DFT results

## indium phosphide (InP) (space group #216), P-site O at the 90° In-core Shockley partial, Burgers vector 1/6⟨112⟩, line along ⟨110⟩, glide plane (111), core structure: glide set, with the double-period reconstruction, one defect per 16.7 Å of line
r2SCAN results
remark: this method missed its lab check in Si; includes the potential of a charged line, which depends on the cell
Eb to the dislocation (q = +1, Eb > 0 attractive): 0.96 eV

## GaAs (space group F-43m), interstitial Be at the Ga core of the 30° Shockley partial, Burgers vector 1/6⟨112⟩, line along ⟨110⟩, glide plane (111), core structure: glide set, with its core atoms paired along the line, one defect per 16.0 Å of line
r2SCAN results
remark: this method missed its lab check in Si; the core shifts or is rebuilt, so it depends on the defects' spacing; includes the potential of a charged line, which depends on the cell
defect–dislocation interaction energy, attraction counted as positive, Fermi energy 0.18 eV above the valence band edge: 1.41 eV
defect–dislocation interaction energy, attraction counted as positive, Fermi energy 0.88 eV above the valence band edge: 1.34 eV

## silicon carbide (SiC) (space group #216), Cr substituting for Si at the C core of the Lomer edge dislocation, Burgers vector 1/2⟨110⟩, line along ⟨110⟩, glide plane (001), core structure: 5/7 ring, one defect per 12.3 Å of line
HSE06 on r²SCAN geometries results
remark: the same calculation in r2SCAN missed its lab check in Si; the crystal between the cell's cores is strongly sheared
defect–dislocation interaction energy, attraction counted as positive, Fermi energy 0.34 eV above the valence band edge: 0.70 eV
defect–dislocation interaction energy, attraction counted as positive, Fermi energy 2.18 eV above the valence band edge: 1.53 eV

## Si (space group Fd-3m), W on Si's site at the 90° Shockley partial, Burgers vector 1/6⟨112⟩, line along ⟨110⟩, glide plane (111), core structure: glide set, with the single-period reconstruction, one defect per 15.4 Å of line
HSE06 on r²SCAN geometries results
remark: the same calculation in r2SCAN missed its lab check; the clean core has a lower form, which was corrected for
defect–dislocation interaction energy, attraction counted as positive, Fermi energy 0.1 eV above the valence band edge: 1.30 eV
defect–dislocation interaction energy, attraction counted as positive, Fermi energy 0.98 eV above the valence band edge: 1.57 eV